* bare (0001) face of ruthenium, reaction Hf(NMe2)4 → C8H23HfN4* + H* (by C-H scission; Hf(NMe2)4 = tetrakis(dimethylamido)hafnium) at a full inhibitor layer of methoxytrimethylsilane (bound by SiMe3(OMe) → SiC4H11O* + ½ H2; 2.5 per nm²), in-plane cell area 1.57 nm², pressure of the gas 10 Pa: transition-state theory on r2SCAN+rVV10 (remark: not checked against measurements; assumes that the H is carried off; with estimated vibrations) log₁₀ of the net reaction rate per surface site (s⁻¹) at 150 °C, side reactions ignored -7.3, log₁₀ of the net reaction rate per surface site (s⁻¹) at 250 °C, side reactions ignored -7.2, log₁₀ of the net reaction rate per surface site (s⁻¹) at 350 °C, side reactions ignored -7.1
* amorphous Si2N2O with 1.7 NH2, 3.4 OH and 3.4 NH per nm², reaction N-H* + Si2H6 → N-SiH3* + SiH4, 1.18 nm² cell, gas at 10 Pa: transition-state theory on r2SCAN+rVV10 (remark: this method missed its lab check on sticking probabilities; its edge-sharing tetrahedra may be unusually reactive; one patch of a glass that a learned potential made; the slab has a lower form; with estimated vibrations) log₁₀ of the net reaction rate per surface site (s⁻¹) at 150 °C, side reactions ignored -15.1, log₁₀ of the net reaction rate per surface site (s⁻¹) at 250 °C, side reactions ignored -12.1, log₁₀ of the net reaction rate per surface site (s⁻¹) at 350 °C, side reactions ignored -10.0, log₁₀ of the net reaction rate per surface site (s⁻¹) at 450 °C, side reactions ignored -8.5
* hydroxylated monoclinic ZrO2(-111), with 4.5 bridging OH per nm², carrying the product of O-H* + Ru(EtCp)2 → O-Ru(EtCp)* + EtCpH, reaction Ru(EtCp)* + H2 → RuH(EtCp)* + H* (with that H on an atom that held the fragment), 1.33 nm² cell, gas at 10 Pa: transition-state theory on ωB97M-V//r2SCAN+rVV10 (remark: not checked against measurements; the precursor's own reaction is doubtful; the product can fall back, so it assumes a further step that takes 1 s) log₁₀ of the net reaction rate per surface site (s⁻¹) at 150 °C, side reactions ignored -12.5, log₁₀ of the net reaction rate per surface site (s⁻¹) at 250 °C, side reactions ignored -12.1, log₁₀ of the net reaction rate per surface site (s⁻¹) at 350 °C, side reactions ignored -11.8, log₁₀ of the net reaction rate per surface site (s⁻¹) at 450 °C, side reactions ignored -11.7
* amorphous Al2O3 with 7.2×10¹⁴ OH/cm², reaction O-[C3H9Si]* + MoO2Br2 → O-MoO2Br* + [C3H9Si]Br at a full inhibitor layer of (dimethylamino)trimethylsilane (bound by SiMe3(NMe2) + H* → SiC3H9* + C2H7N; 2.7 per nm²), less one molecule per cell,, in-plane cell area 1.11 nm², pressure of the gas 10 Pa: transition-state theory on rev-vdW-DF2//r2SCAN+rVV10 (remark: not checked against measurements; one patch of a glass that a learned potential made; the slab has a lower form; with estimated vibrations) log₁₀ of the net reaction rate per surface site (s⁻¹) at 250 °C, side reactions ignored -3.8, log₁₀ of the net reaction rate per surface site (s⁻¹) at 400 °C, side reactions ignored -3.0, log₁₀ of the net reaction rate per surface site (s⁻¹) at 550 °C, side reactions ignored -2.5
* amorphous Si3N4 surface with 4.3 NH2 nm⁻² and 4.3 NH nm⁻², reaction C2H2N3* + H* → triazole at a full inhibitor layer of 1,2,4-triazole (bound by triazole + NH2* → C2H2N3* + NH3; 3.4 per nm²), 1.16 nm² surface unit cell: transition-state theory on r2SCAN+rVV10 (remark: this method missed its lab check on layers' densities and losses; a higher saddle may lie on the way; its edge-sharing tetrahedra may be unusually reactive; one patch of a glass that a learned potential made; the loss may only thin the layer; the slab has a lower form) log₁₀ of the net reaction rate per surface site (s⁻¹) at 150 °C, side reactions ignored -26.1, log₁₀ of the net reaction rate per surface site (s⁻¹) at 250 °C, side reactions ignored -17.7, log₁₀ of the net reaction rate per surface site (s⁻¹) at 350 °C, side reactions ignored -12.0, log₁₀ of the net reaction rate per surface site (s⁻¹) at 450 °C, side reactions ignored -8.0
* amorphous Ta2O5 with 4.7×10¹⁴ OH/cm², reaction O-[C4H12NSi]* + MoO2Cl2 → O-MoOCl2(O[C4H12NSi])* at a full inhibitor layer of bis(dimethylamino)dimethylsilane (bound by SiMe2(NMe2)2 + H* → SiC4H12N* + C2H7N; 3.1 per nm²), in-plane cell area 1.27 nm², pressure of the gas 10 Pa: transition-state theory on HSE06-D3(BJ)//r2SCAN+rVV10 (remark: not checked against measurements; one patch of a glass that a learned potential made; the product can fall back, so it assumes a further step that takes 1 s; the slab has a lower form; with estimated vibrations) log₁₀ of the net reaction rate per surface site (s⁻¹) at 250 °C, side reactions ignored -15.0, log₁₀ of the net reaction rate per surface site (s⁻¹) at 400 °C, side reactions ignored -13.0, log₁₀ of the net reaction rate per surface site (s⁻¹) at 550 °C, side reactions ignored -13.2
* amorphous SiO2 with 4.1×10¹⁴ OH/cm², reaction OH* + iPrOH → OiPr* + H2O (iPrOH = isopropanol), in-plane cell area 1.45 nm², pressure of the gas 10 Pa: transition-state theory on optB88-vdW//r2SCAN+rVV10 (remark: r2SCAN+rVV10 missed its lab check on sticking probabilities; one patch of a glass that a learned potential made; the slab has a lower form) log₁₀ of the net reaction rate per surface site (s⁻¹) at 150 °C, side reactions ignored -5.2, log₁₀ of the net reaction rate per surface site (s⁻¹) at 250 °C, side reactions ignored -3.9, log₁₀ of the net reaction rate per surface site (s⁻¹) at 350 °C, side reactions ignored -3.5, log₁₀ of the net reaction rate per surface site (s⁻¹) at 450 °C, side reactions ignored -3.2
* amorphous HfO2 with 6.7×10¹⁴ OH/cm², reaction [CH3O3S]* + HfCl4 → Cl* + [CH3O3S]HfCl3* at a full inhibitor layer of methanesulfonic acid (bound by MeSO3H + OH* → CH3SO3* + H2O; 4.2 per nm²), less one molecule per cell,, in-plane cell area 1.19 nm², pressure of the gas 10 Pa: transition-state theory on HSE06-D3(BJ)//r2SCAN+rVV10 (remark: not checked against measurements; one patch of a glass that a learned potential made; other bonds change too; the product can fall back, so it assumes a further step that takes 1 s; the reference layer relaxed to a lower form; with estimated vibrations) log₁₀ of the net reaction rate per surface site (s⁻¹) at 150 °C, side reactions ignored -5.6, log₁₀ of the net reaction rate per surface site (s⁻¹) at 250 °C, side reactions ignored -5.5, log₁₀ of the net reaction rate per surface site (s⁻¹) at 350 °C, side reactions ignored -6.7
* bare TiN(100), reaction Ru(tmm)(CO)3 → Ru(tmm)(CO)2* + CO* (Ru(tmm)(CO)3 = tricarbonyl(trimethylenemethane)ruthenium) at a full inhibitor layer of 1-hexyne (bound by BuCCH → C6H9* + ½ H2; 5.6 per nm²), less one molecule per cell,, 1.78 nm² cell, gas at 10 Pa: transition-state theory on optB88-vdW//r2SCAN+rVV10 (remark: not checked against measurements; a higher saddle may lie on the way; no saddle was found; the product can fall back, so it assumes a further step that takes 1 s; the products lie above the transition state; with estimated vibrations) log₁₀ of the net reaction rate per surface site (s⁻¹) at 150 °C, side reactions ignored -11.4, log₁₀ of the net reaction rate per surface site (s⁻¹) at 250 °C, side reactions ignored -11.8, log₁₀ of the net reaction rate per surface site (s⁻¹) at 350 °C, side reactions ignored -12.1
* bare (111) face of copper, reaction RuO4 → RuO3* + O* at a full inhibitor layer of benzenethiol (bound by PhSH → C6H5S* + ½ H2; 5.4 per nm²), less one molecule per cell,, in-plane cell area 1.48 nm², pressure of the gas 10 Pa: transition-state theory on optB88-vdW//r2SCAN+rVV10 (remark: not checked against measurements; from a constrained structure, not a true saddle; the adsorbed precursor is ionized, so this holds only at about one per cell; the inhibitors move aside, over an unknown barrier; the top may be a constrained point on the way into the layer; with estimated vibrations) log₁₀ of the net reaction rate per surface site (s⁻¹) at 150 °C, side reactions ignored -2.9, log₁₀ of the net reaction rate per surface site (s⁻¹) at 250 °C, side reactions ignored -2.2, log₁₀ of the net reaction rate per surface site (s⁻¹) at 350 °C, side reactions ignored -1.7
* bare W(110), reaction HfCpCl3 → Hf(C5H5)Cl2* + Cl* (HfCpCl3 = trichloro(cyclopentadienyl)hafnium) at a full inhibitor layer of butanethiol (bound by BuSH → C4H9* + S* + ½ H2; 2.7 per nm²), 1.48 nm² cell, gas at 10 Pa: transition-state theory on rev-vdW-DF2//r2SCAN+rVV10 (remark: not checked against measurements; no saddle was found; the inhibitors move aside, over an unknown barrier; the product can fall back, so it assumes a further step that takes 1 s; the products lie above the transition state; with estimated vibrations) log₁₀ of the net reaction rate per surface site (s⁻¹) at 150 °C, side reactions ignored -18.5, log₁₀ of the net reaction rate per surface site (s⁻¹) at 250 °C, side reactions ignored -17.8, log₁₀ of the net reaction rate per surface site (s⁻¹) at 350 °C, side reactions ignored -17.3
* OH-terminated disordered RuO2 layer on Ru(0001) at 3.8 OH/nm², modelling native ruthenium oxide, reaction OH* + BuSH → SBu* + H2O (BuSH = butanethiol), in-plane cell area 1.57 nm², pressure of the gas 10 Pa: transition-state theory on optB88-vdW//r2SCAN+rVV10 (remark: r2SCAN+rVV10 missed its lab check on sticking probabilities; its electronic state is in doubt; one patch of a glass that a learned potential made; other bonds change too) log₁₀ of the net reaction rate per surface site (s⁻¹) at 150 °C, side reactions ignored 2.4, log₁₀ of the net reaction rate per surface site (s⁻¹) at 250 °C, side reactions ignored 4.0, log₁₀ of the net reaction rate per surface site (s⁻¹) at 350 °C, side reactions ignored 3.7, log₁₀ of the net reaction rate per surface site (s⁻¹) at 450 °C, side reactions ignored 3.1
* Cu2O(100) with 5.6 bridging OH per nm² (a model of copper's native oxide), carrying the product of RuCp2 → C10H9Ru* + H* (by C-H scission, and then H2O leaves to the gas, taking the surface's OH with it), reaction Ru(C5H5)(C5H4)* + H2 → RuH(C5H4)* + CpH, in-plane cell area 1.43 nm², pressure of the gas 10 Pa: transition-state theory on rev-vdW-DF2//r2SCAN+rVV10 (remark: not checked against measurements; the precursor's own reaction is doubtful) log₁₀ of the net reaction rate per surface site (s⁻¹) at 150 °C, side reactions ignored -20.8, log₁₀ of the net reaction rate per surface site (s⁻¹) at 250 °C, side reactions ignored -15.3, log₁₀ of the net reaction rate per surface site (s⁻¹) at 350 °C, side reactions ignored -11.7, log₁₀ of the net reaction rate per surface site (s⁻¹) at 450 °C, side reactions ignored -9.1
* amorphous TiO2 with 4.1×10¹⁴ OH/cm², reaction Ru(tmm)(CO)3 → Ru(tmm)(CO)2* + CO (Ru(tmm)(CO)3 = tricarbonyl(trimethylenemethane)ruthenium) at a full inhibitor layer of ethanol (bound by EtOH + OH* → C2H5O* + H2O; 4.1 per nm²), in-plane cell area 1.46 nm², pressure of the gas 10 Pa: transition-state theory on ωB97M-V//r2SCAN+rVV10 (remark: not checked against measurements; one patch of a glass that a learned potential made; with estimated vibrations) log₁₀ of the net reaction rate per surface site (s⁻¹) at 150 °C, side reactions ignored -14.8, log₁₀ of the net reaction rate per surface site (s⁻¹) at 250 °C, side reactions ignored -12.2, log₁₀ of the net reaction rate per surface site (s⁻¹) at 350 °C, side reactions ignored -10.3
* AlN(0001), with NH2 on three in four of the top Al atoms and NH3 on the rest, reaction N-H* + MoO2Cl2 → N-MoO2Cl* + HCl, 1.00 nm² cell, gas at 10 Pa: transition-state theory on HSE06-D3(BJ)//r2SCAN+rVV10 (remark: r2SCAN+rVV10 missed its lab check on sticking probabilities; a higher saddle may lie on the way; a lower path may exist; includes a surface proton's move; other bonds change too; the adsorbed by-product has given its proton to another atom; the polar slab has an unscreened field; the saddle may be that of another motion) log₁₀ of the net reaction rate per surface site (s⁻¹) at 150 °C, side reactions ignored 1.0, log₁₀ of the net reaction rate per surface site (s⁻¹) at 250 °C, side reactions ignored 0.5, log₁₀ of the net reaction rate per surface site (s⁻¹) at 350 °C, side reactions ignored 0.1, log₁₀ of the net reaction rate per surface site (s⁻¹) at 450 °C, side reactions ignored -0.2
* OH- and H-passivated Si(100)-(2×1) with one of each on every dimer and the OH groups lined up on a single side of the row, reaction Si-H* + SiMe3(NMe2) → Si-SiMe3* + HNMe2 (SiMe3(NMe2) = (dimethylamino)trimethylsilane), in-plane cell area 1.18 nm², pressure of the gas 10 Pa: transition-state theory on rev-vdW-DF2//r2SCAN+rVV10 (remark: this method missed its lab check on sticking probabilities; with estimated vibrations) log₁₀ of the net reaction rate per surface site (s⁻¹) at 150 °C, side reactions ignored -12.0, log₁₀ of the net reaction rate per surface site (s⁻¹) at 250 °C, side reactions ignored -10.2, log₁₀ of the net reaction rate per surface site (s⁻¹) at 350 °C, side reactions ignored -8.9, log₁₀ of the net reaction rate per surface site (s⁻¹) at 450 °C, side reactions ignored -8.0
* bare (111) face of platinum, reaction pyridine → C5H4N* + H* (by C-H scission), in-plane cell area 1.07 nm², pressure of the gas 10 Pa: transition-state theory on r2SCAN+rVV10 (remark: this method missed its lab check on sticking probabilities; assumes that the H is carried off; its electronic state is in doubt) log₁₀ of the net reaction rate per surface site (s⁻¹) at 150 °C, side reactions ignored 2.8, log₁₀ of the net reaction rate per surface site (s⁻¹) at 250 °C, side reactions ignored 4.3, log₁₀ of the net reaction rate per surface site (s⁻¹) at 350 °C, side reactions ignored 4.4, log₁₀ of the net reaction rate per surface site (s⁻¹) at 450 °C, side reactions ignored 4.3